DFT results

LiBaGaP2 in I-4m2 | PBE (remark: doubtful: it includes the strain energy of another functional's geometry) | ΔHf: -0.8 eV/atom
Hf2ZrS3 in R32 | MACE-MPA-0 (machine-learned potential) | ΔHf: -1.5 eV/atom
Pb2Si3Ge5 in Imm2 | PET-OMAD-S (machine-learned potential) | ΔHf: 0.2 eV/atom
Nb4TaC2N3 in Pm | PET-MAD-S 1.6 (machine-learned potential) | ΔHf: -1.0 eV/atom